First-principles data

- KFe2Se3 [Cmcm]: HSE06 computed VBM–CBM gap 2.04 eV